Ge1 Sn1 Sr2 Zn2 (space group P6̄m2, No. 187), point defect Si(Ge), 1/4 substitution by optB88-vdW (remark: doubtful: it includes the strain energy of another functional's geometry) -> substitution energy 0.36 eV